* extra H atom at an interstitial site near the amorphous ZrO₂/amorphous Al₂O₃ interface, 0.3 Å into the amorphous Al2O3 from interface 2, bonded to 1 O at charge +1, bonded to 2 Zr at charge -1: r2SCAN meta-GGA (remark: one site in one model; one charge is only metastable; the H stays a proton, with its electrons on the stack's own atoms; the same calculation in HSE06 missed its lab check) (+1/0) charge transition level above the VBM of amorphous ZrO₂ 4.24 eV